DFT results

At the GAM level, copper silver zinc oxide (Cu2Ag4ZnO8) (space group I4/mmm, #139) (remark: doubtful: the cell and its end members may not have kept one structure) shows an energy relative to the composition-weighted average of Cu6ZnO8 and Ag6ZnO8 in their Fm-3m forms of 1.509 meV atom⁻¹.
At the GAM level, copper silver zinc oxide (Cu5AgZnO8) (space group Immm, #71) (remark: doubtful: the cell and its end members may not have kept one structure) shows an energy relative to the composition-weighted average of Cu6ZnO8 and Ag6ZnO8 in their Fm-3m forms of 2.633 meV atom⁻¹.